First-principles data

Formula, Symmetry, Case, Method, Remark, Result
Ga2Al2NP3, P3m1, "C substituting for P (next to 1 Al and 3 Ga), 16.7% C", DFT-PBEsol, doubtful, net spin magnetic moment per cell 0.107 μ_B; maximum atom-resolved spin moment 0.021 μ_B
Cu2SiS3, Cmc21, "substitutional Br impurity at the S site (next to 3 Cu and 1 Si), 1 in 18", DFT-r2SCAN, -, net spin magnetic moment per cell 1 μ_B; maximum atom-resolved spin moment 0.203 μ_B
BaCoS2O8, R-3, "neutral Ba vacancy, 48-atom cell", r²SCAN+rVV10, -, net spin magnetic moment per cell 14 μ_B; maximum atom-resolved spin moment 2.929 μ_B
yttrium vanadium oxide Y2VO5, C2/c, "substitutional P impurity at the vanadium site, 1 in 4", TASK, -, net spin magnetic moment per cell 4 μ_B; maximum atom-resolved spin moment 1.513 μ_B
orthorhombic beryllium silicon nitride, -, "substitutional W impurity at the Si site, 1 in 16", DFT-r2SCAN, -, net spin magnetic moment per cell 2 μ_B
Mo3VSe8, P-6m2, "neutral Mo vacancy (site 2 of 2), 36-atom cell", DFT-r2SCAN, doubtful, net spin magnetic moment per cell 5.348 μ_B
Sr2HgO2Br2, C2/m, "neutral missing Hg atom, 28-atom cell", DFT-PBEsol, -, net spin magnetic moment per cell 2 μ_B; maximum atom-resolved spin moment 0.721 μ_B
magnesium mercury oxide MgHgO2, R-3m, "substitutional Cu impurity at the Mg site, 1 in 13", PBEsol+SOC, -, net spin magnetic moment per cell 0.997 μ_B; maximum atom-resolved spin moment 0.603 μ_B; largest absolute orbital contribution to an atom's magnetic moment 0.071 μ_B
2H-copper aluminum dioxide, P63/mmc, "substitutional P impurity at the Cu site, 1 in 8", r²SCAN+D3(BJ)-ATM, "doubtful: the moment doesn't fit the electron count, so bands are partly filled on this k-mesh", net spin magnetic moment per cell 0.875 μ_B; maximum atom-resolved spin moment 0.174 μ_B
lanthanum indium oxide, P63/mmc, "substitutional Ba impurity at the La site, 1 in 6", DFT-r2SCAN, -, net spin magnetic moment per cell 1 μ_B; maximum atom-resolved spin moment 0.076 μ_B
rubidium nickel fluoride Rb3NiF7, P4/mbm, "substitutional O impurity at the F site (6-fold site), 1 in 28", MS0, -, net spin magnetic moment per cell 1 μ_B
MgZn5SSe5, Cm, "neutral missing Zn atom (site 1 of 5), 36-atom cell", DFT-PBEsol, doubtful, net spin magnetic moment per cell 0.351 μ_B; maximum atom-resolved spin moment 0.056 μ_B
In4Ga4SSe7, Cm, "neutral In vacancy (site 2 of 4), 48-atom cell", HSE06+D3(BJ), doubtful, net spin magnetic moment per cell 0.500 μ_B; maximum atom-resolved spin moment 0.137 μ_B
beryllium zinc telluride BeZnTe2, P-4m2, "neutral interstitial H atom, 32-atom cell", DFT-r2SCAN, -, net spin magnetic moment per cell 1 μ_B; maximum atom-resolved spin moment 0.152 μ_B
cesium rubidium silver antimonide CsRbAgSb, P21/m, "neutral missing Rb atom, 32-atom cell", PBEsol+D3, "doubtful: the moment doesn't fit the electron count, so bands are partly filled on this k-mesh", net spin magnetic moment per cell 0.893 μ_B; maximum atom-resolved spin moment 0.200 μ_B
In4Ga3P6As, Cm, "neutral missing In atom (site 2 of 4), 42-atom cell", DFT-PBEsol, doubtful, net spin magnetic moment per cell 0.944 μ_B